DFT results

Calculations on P on O's site in bixbyite In2O3 in Ia-3 (charge +2, spin 1/2, about C1 symmetry, nucleus: In with 5 O at 2.11 to 2.23 Å and 1 P at 2.74 Å, 2.74 Å from the atom with the most spin) with HSE06 (remark: this charge is never the stable one) yield an indium-115 quadrupole coupling constant eQV_zz/h of 219 MHz, a η_EFG of 0.12, a net spin within the atom's Voronoi cell of 0.045 electrons, a s contribution to the site's PAW-sphere spin magnetisation of 0.001 electrons, a PAW-sphere p spin population of the atom of 0.011 electrons and a d contribution to the site's PAW-sphere spin magnetisation of 0.013 electrons.